Calculated properties

pseudobrookite Fe2TiO5, +1.5% biaxial strain in the (100) plane by CHGNet 0.3.0 (machine-learned potential) → E_strained − E_unstrained 2.879 meV per atom, mean in-plane stress σ∥ (positive = tensile) 2.460 GPa
monoclinic InCu7O4 (C2/m), -3% biaxial strain in the (100) plane by MACE-MPA-0 (machine-learned potential) → E_strained − E_unstrained 2.718 meV per atom, mean in-plane stress σ∥ (positive = tensile) -0.883 GPa